Calculated properties

[r2SCAN] rhombohedral Er3Na3S8Zr (R-3m): V/N = 23 Å³/atom